Q: What does harmonic transition-state theory on optB88-vdW//rev-vdW-DF2 give for bond scission in adsorbed SiHCl<sub>3</sub> yielding SiHCl<sub>2</sub>* + Cl* on the Ni/Si termination of NiSi(010) (Miller indices for b < a < c) (remark: the same calculation in rev-vdW-DF2 missed its lab check on barriers)?
A: The log10 of the forward rate constant in s⁻¹ (200 °C) is 10.1, the log10 of the forward rate constant in s⁻¹ (300 °C) is 10.6, the log10 of the forward rate constant in s⁻¹ (400 °C) is 10.9, the log10 of the backward rate constant in s⁻¹ (300 °C, per site at unit coverages) is 5.0 and the log10 of the reaction probability per collision from the gas (300 °C) is 0.0.

Q: What does HSE06 hybrid DFT give for a substitutional Lu impurity at the Hf site next to a substitutional C impurity at the O site in monoclinic hafnia (charge +2, spin 1/2, on the O site with 3 Hf at a mean 2.08 Å, about C1 symmetry, nucleus: Hf with 6 O at 2.03 to 2.28 Å and 1 C at 2.50 Å, 2.5 Å from the atom with the most spin) (remark: the isotropic part lacks core polarization)?
A: The principal ¹⁷⁷Hf hyperfine value (smallest in size) is 56.9 MHz, the principal ¹⁷⁷Hf hyperfine value (middle in size) is 57.0 MHz and the principal ¹⁷⁷Hf hyperfine value (largest in size) is 76.7 MHz.

Q: What does DFT (PBEsol) give for Sb<sub>i</sub> migration in rutile germania in P4<sub>2</sub>/mnm, tetragonal (path: the lowest for long-range travel, charge +3) (remark: not checked against measurements)?
A: The migration barrier is 2.12 eV.

Q: What does r2SCAN meta-GGA give for an In atom (bonded to 5 O and 1 H; to 5 O without the defect; 2.05 Å from the defect) at an O vacancy with one H 3.5 Å away (charge -1; as H on metal; the missing O was bonded to 3 In and 1 Zn; the metals nearest to the vacant site are In at 1.9 Å, In at 2.2 Å, In at 2.2 Å, In at 2.4 Å and Zn at 2.9 Å) in amorphous indium gallium zinc oxide with an atomic ratio of In:Ga:Zn = 4:2:3 (remark: not checked against measurements; a learned potential made the glass; it may ionize in a larger cell; metals trap two of the electrons, and in HSE06 such forms are almost never as stable as charge +1; without the cell's charged background, about 0.2 eV higher per unit of positive charge; with the core hole its sign may differ)?
A: The initial-state In 1s binding-energy shift (relative to its element's mean in the defect-free film) is -0.77 eV and the initial-state In 1s binding-energy shift (relative to the same atom without the defect) is -0.62 eV.

Q: What does HSE06 ΔSCF give for an added Cl atom (bonded to 1 Si at 2.06 Å; 0.5 Å into the amorphous SiO2 from the interface) at a Si dangling bond (backed by three Si) with added Cl (charge 0; 0.4 Å into the Si from the interface) in a stack of nitrided SiO2 on Si(001) (remark: atoms' shifts narrowly missed their lab check; one small model of the interface)?
A: The core-level Cl 2p3/2 binding energy (from the valence band maximum of Si, calibrated to one measured line) is 198.35 eV.

Q: What does r2SCAN-D4/SMD//B3LYP-D4 with no outer waters give for the aqueous conversion of [Cd(C3H2O4)2(H2O)3]²⁻ (octahedral, singlet, ligand bound by 3 carboxyl O) to [Cd(C3H2O4)2(H2O)]²⁻ (square pyramidal, singlet, ligand bound by 4 carboxyl O) (balanced by liquid water; ligand, in any protonation state: malonate) (remark: not checked against measurements)?
A: The standard Gibbs energy change at 25 °C is 5.4 kJ/mol.

Task: estimate the PBEsol on r2SCAN geometries result for vacancy-mediated Be diffusion in tungsten (W) in Pm-3n, cubic (substitutional on the W site, paired with V_W) (remark: the same calculation in r2SCAN missed its lab check on differences between solutes).
Answer: activation energy of diffusion with equilibrium vacancies 6.19 eV and activation energy of diffusion at a fixed vacancy concentration 2.43 eV

Task: estimate the harmonic transition-state theory on r2SCAN+rVV10//rev-vdW-DF2 result for AlH<sub>3</sub>–N(CH<sub>3</sub>)<sub>3</sub> bond cleavage in adsorbed AlH<sub>3</sub>(N(CH<sub>3</sub>)<sub>3</sub>) on Mo(110) precovered by 5.3 I/nm², giving AlH<sub>3</sub>* + N(CH<sub>3</sub>)<sub>3</sub>* (slab cell with a surface area of 1.12 nm²) (remark: the same calculation in rev-vdW-DF2 missed its lab check on clean surfaces' barriers; the layer rearranges into a higher form than its reference, and a lower one may exist; no saddle, and the path may rise further; may be too fast, as any rise to the separated fragments isn't counted).
Answer: log10 of the reaction probability per collision from the gas (300 °C, if the layer doesn't block it) 0.0

Task: estimate the G0W0@ωB97X-D3(BJ)//ωB97X-D3(BJ) result for gaseous SH(OiPr) (name: hydrido(isopropoxo)sulfur).
Answer: binding energy of occupied level 7 (counted from the highest, with levels of like energy grouped) 14.2 eV, binding energy of occupied level 8 (counted from the highest, with levels of like energy grouped) 14.7 eV, binding energy of occupied level 9 (counted from the highest, with levels of like energy grouped) 15.4 eV, binding energy of occupied level 10 (counted from the highest, with levels of like energy grouped) 15.9 eV, binding energy of occupied level 11 (counted from the highest, with levels of like energy grouped) 17.3 eV and binding energy of occupied level 12 (counted from the highest, with levels of like energy grouped) 19.6 eV

Task: estimate the PBEsol on r2SCAN geometries result for a substitutional Bi impurity at the Al site in scandium trialuminide (Al<sub>3</sub>Sc) in Pm-3m, cubic (rich limits from the elemental reference phases or the onset of spontaneous vacancy formation, neglecting secondary compound phases) (remark: not checked against measurements).
Answer: solution energy (Al-rich, Bi from bulk Bi) 1.53 eV and solution energy (Sc-rich, Bi from bulk Bi) 0.90 eV

Task: estimate the LAK on r2SCAN geometries result for an O atom (bonded to 4 Zn; 3.75 Å from the defect) at an O vacancy with one H 2.5 Å away (charge -1; as H on metal; the missing O was bonded to 1 Ga and 3 Zn; the metals nearest to the vacant site are Ga at 1.6 Å, Zn at 1.6 Å, Zn at 1.7 Å, Zn at 2.5 Å and Ga at 3.2 Å) in amorphous gallium zinc oxide with an atomic Ga:Zn ratio of 1:5 (remark: such values missed their lab check; a learned potential made the glass; metals trap two of the electrons, and in HSE06 such forms are almost never as stable as charge +1).
Answer: quadrupole coupling C_Q of ¹⁷O 2.61 MHz

Task: estimate the PBE0-D3(BJ)//ωB97X-D3(BJ) result for the gas-phase ligand-exchange reaction ZrHCl<sub>3</sub> + BH<sub>3</sub> → ZrH<sub>2</sub>Cl<sub>2</sub> + BH<sub>2</sub>Cl (remark: not checked against measurements).
Answer: reaction enthalpy at 298 K 110.4 kJ/mol

Q: What does r2SCAN meta-GGA give for Pd-doped Ir Σ5 (310)[001] symmetric tilt grain boundary (fcc) (1 solute atom per 0.94 nm²) (remark: only its sign was checked against measurements)?
A: The Rice-Wang change in the work of separation per solute atom (negative if embrittling) (solute at its most stable site on either fracture surface) is -0.68 eV and the change in the work of separation per area (solute at its most stable site on either fracture surface) is -0.12 J/m².

Task: estimate the r2SCAN with semicore states result for an O atom (bonded to 3 In and 1 Ga at 1.92 to 2.20 Å) in amorphous indium gallium zinc oxide with an atomic ratio of In:Ga:Zn = 1:1:2 (defect-free quenched configuration #7) (remark: such values missed their lab check; a learned potential made the glass).
Answer: quadrupole coupling C_Q of ¹⁷O -2.51 MHz

Q: What does r2SCAN on HSE06 geometries give for a substitutional Be impurity at the Si site in 4H-silicon carbide in P6<sub>3</sub>mc, hexagonal (4H polytype, charge 0, spin 1, on the hexagonal site of Si, about Cs symmetry, nucleus: C with 3 Si at 1.87 Å and 1 Be at 2.07 Å, with the most spin, mean of 2 alike) (remark: in a test radical the isotropic part was over 25% off the all-electron value)?
A: The isotropic ¹³C hyperfine coupling a is 35.9 MHz and the axial ¹³C hyperfine coupling b (A∥ = a + 2b) is 17.3 MHz.

Q: What does RPBE on rescaled PBEsol geometries give for the Mn impurity on the (0001) surface of ruthenium metal (Ru) in P6<sub>3</sub>/mmc, hexagonal (unreconstructed, B-type step (close-packed, triangular microfacet) on the vicinal (01-19) surface, mean terrace width 10.5 Å, alternating A and B steps, one Mn per 8.1 Å of step edge) (remark: the same calculation in r2SCAN+rVV10 missed its lab check; a single point with large forces left, so relaxing it would change the energy)?
A: The binding energy to the step (from its best terrace site to its best step site, positive if it gathers at steps) is 0.12 eV, the change in the step energy per length (on moving the Mn from the terrace to the step) is -15 meV/Å, the log10 of the ratio of its best step site's occupancy to its best terrace site's (dilute Boltzmann estimate at 25 °C) is 2.1, the log10 of the ratio of its best step site's occupancy to its best terrace site's (dilute Boltzmann estimate at 200 °C) is 1.3 and the log10 of the ratio of its best step site's occupancy to its best terrace site's (dilute Boltzmann estimate at 400 °C) is 0.9.

Q: What does r2SCAN with HSE06 band edges give for Re on Sr's site in cubic SrTiO3 in Pm-3m (remark: spin-orbit coupling matters here, and is left out; less sure for a partly filled d or f shell; the host's gap is unsure)?
A: The transition level above valence band (+2/+1) is 2.86 eV and the transition level below conduction band (+2/+1) is 0.47 eV.

Q: What does r2SCAN meta-GGA give for disilicon dinitride oxide (Si<sub>2</sub>N<sub>2</sub>O) in Cmc2<sub>1</sub>, orthorhombic (sinoite structure (lattice parameters c < b < a), tension along [100] under uniaxial stress) (remark: this method missed its lab check; in r2SCAN an instability sets in before the peak)?
A: The ideal tensile strength (first peak of the true stress) is 73.6 GPa and the ratio of the ideal strength to the Young's modulus is 0.249.

Q: What does r2SCAN+rVV10 give for a wurtzite Al<sub>0.67</sub>Sc<sub>0.33</sub>N(0001) capacitor with Ru(0001) electrodes under short-circuit boundary conditions (8 cation planes thick, ordered alloy with zigzag chains of the rarer cation, hcp Ru strained to fit the film, abrupt single-domain model, with 1/3 N added for each outermost cation at its top interface, polarized toward the top interface, planes counted from the interface that the polarization points away from) (remark: not checked against measurements)?
A: The density of states at the Fermi level in cation plane 7 is 0.0045 per eV per cation and the density of states at the Fermi level in cation plane 8 is 0.034 per eV per cation.

Q: What does r2SCAN on r2SCAN+rVV10 geometries give for the reaction In-O + NH3 → In-NH2 + H-O of one molecule with one In-O bond in amorphous InGaZnO4 (at the bond with the lowest transition state found) (remark: barely checked against measurements; a learned potential made the glass; probably about 0.2 eV too low, to judge by coupled cluster on molecules; the search is unsure in glasses with a metal; includes the molecule's move from another atom, where it may react more easily)?
A: The activation barrier (from the molecule's lowest state beside the bond) is 0.41 eV.

Q: What does DFT (PBEsol) give for the step along [010] on the (100) surface of Ni in Fm-3m (unreconstructed, one layer high, from the vicinal (301) surface with terraces 5.2 Å wide) (remark: the same calculation in r2SCAN+rVV10 missed its lab check)?
A: The step formation energy per period is 402 meV and the step formation energy per length is 116.2 meV/Å.

Task: estimate the DFT (PBEsol) result for the band of the bend of OH bonded to Si (the 2nd highest in wavenumber of 3 such; one mode per cell) at the reacting site after the step O-H* + RuCpEt(CO)2 → O-Ru(C5H5)(CO)2* + C2H6 on low-cristobalite SiO<sub>2</sub>(101) (single-silanol coverage: 4.9 nm⁻²) (1.6 nm² per periodic cell) (remark: such values missed their lab check in r2SCAN+rVV10; the product may have lower forms).
Answer: harmonic wavenumber 1029 cm-1

Q: What does rev-vdW-DF2 give for an ordered monolayer of the carboxylic acid C7H5F9O2 (R-COOH → RCOO* + ½ H2, R = 1H,1H,2H,2H-perfluorohexyl) on bare (111)-oriented gold surface (areal density 3.43 nm⁻², 1-molecule supercell) (remark: this kind of calculation missed its lab check; without the herringbone reconstruction)?
A: The monolayer thickness (from the uncoated surface's top atom to the molecules', not counting H) is 10.0 Å.

Task: estimate the PBEsol ΔSCF on r2SCAN+rVV10 geometries result for a C atom (in C8H25HfN4; bonded to 3 H and N; one of 8 alike) of reacted Hf(NMe2)4 (split into C6H18HfN3 (on O) and C2H7N (with H from the slab, with no bond to the surface)) on AlN(10-10), with one OH on each top Al and one H on each top N (coverage 1.08 per nm²) (remark: its lab check passed, but had no case like this; the surface is metastable, as it has a lower form; other products may be lower).
Answer: core-level C 1s binding energy (from the vacuum level of the adsorbate-free surface, calibrated to one measured line) 289.84 eV